Within hybrid DFT (HSE06), Au-site Cd (Cd_Au) in triclinic Au2Cu13 [P-1] (1 in 4) is found to have a near-Fermi-level density of states (DOS, window half-width ≈ 0.4 eV) of 0.236 states/eV per atom.
A neutral Ag monovacancy (V_Ag) in orthorhombic Sc6CoAg2 [Amm2] (27-atom cell) was studied in DFT (PBEsol), where its near-Fermi-level density of states (DOS, window half-width ≈ 0.4 eV) equals 1.435 states/eV per atom.
Te-site Se (Se_Te) (next to 6 Te) in tetragonal PbTe3 [P4/nmm] (1 in 24) was studied in DFT (PBEsol), where its near-Fermi-level density of states (DOS, window half-width ≈ 0.4 eV) equals 0.437 states/eV per atom.
hexagonal Fe6AlGe [P-6m2] was studied in DFT (PBEsol), where its near-Fermi-level density of states (DOS, window half-width ≈ 0.4 eV) equals 0.851 states/eV per atom, its electron spin polarization in an energy window around E_F equals -14.90 % and its maximum local spin moment equals 2.134 μ_B.
A neutral Ta vacancy in TaNiP [Pnma] (24-atom cell) was studied in SOGGA, where its near-Fermi-level density of states (DOS, window half-width ≈ 0.4 eV) equals 0.483 states/eV per atom.
Within hybrid DFT (HSE06), a neutral Y monovacancy (V_Y) (next to 1 Pt and 5 S) in tetragonal Y5PtS4 [I4/mmm] (30-atom cell) is found to have a near-Fermi-level density of states (DOS, window half-width ≈ 0.4 eV) of 0.379 states/eV per atom.
monoclinic MnFe3Al2B4 [Cm] was studied in DFT (r2SCAN), where its near-Fermi-level density of states (DOS, window half-width ≈ 0.4 eV) equals 0.341 states/eV per atom, its electron spin polarization in an energy window around E_F equals 27.95 %, its maximum local spin moment equals 1.426 μ_B and its mixing energy relative to Mn2AlB2 and Fe2AlB2 in the Cmmm structure equals 7.769 meV atom⁻¹.
Within OFR2, rhombohedral SrCaIr3Rh [R3m] is found to have a near-Fermi-level density of states (DOS, window half-width ≈ 0.4 eV) of 0.975 states/eV per atom and a mixing energy relative to Sr2Ir3Rh and Ca2Ir3Rh in the R-3m structure of 11.42 meV atom⁻¹.